Crystal; Space group; Theory; Remark; Magnetic moment [μB/atom]
gallium tantalum fluoride GaTaF₆; Fm3̄m; r2SCAN; -; 0.00
thorium iron cobalt silicide ThFeCo₄Si₃; P6₃/m; r2SCAN; the magnetic order is undecided; 0.07
V₂MnAg₂BaO₈; P3̄; r²SCAN+rVV10; the magnetic order is undecided; 0.36
potassium indium selenide KInSe₂; I4/mcm; r²SCAN+rVV10; -; 0.00